According to r2SCAN+rVV10, a free-standing (-111) slab of monoclinic (P21/c) Hf0.5Zr0.5O2 with 2 cation layers (bare, with alternating planes of hafnium and zirconium) (remark: the same calculation in HSE06 missed its lab check; the k-mesh can miss a band edge) has an ionisation potential from the bulk valence band maximum at the higher-vacuum-level face of 7.05 eV and an ionization energy from the bulk VBM at the surface with the lower vacuum level of 6.99 eV. At the HSE06 on r2SCAN+rVV10 geometries level, a free-standing (101) slab of monoclinic (P21/c) HfO2 with 7 cation layers (unpassivated) (remark: not checked against measurements; the k-mesh can miss a band edge) shows an ionisation potential averaged over the two faces of 7.18 eV, an electron affinity E_vac − EC (avg. of both sides) of 1.60 eV and a calculated electronic band gap (counting any surface states) of 5.58 eV. According to one-shot HSE06 on r2SCAN+rVV10 orbitals and geometries, a free-standing (-101) slab of monoclinic (P21/c) ZrO2 with 16 cation layers (unpassivated) (remark: this method missed its lab check; the k-mesh can miss a band edge) has an ionization energy from the bulk VBM averaged over both surfaces of 7.29 eV.